Computed values

## monoclinic Cl4FrK2Rb (space group P2/m, No. 10)
HSE06 hybrid DFT results
average distance from the Fr site to its 6 nearest neighbors: 3.468 Å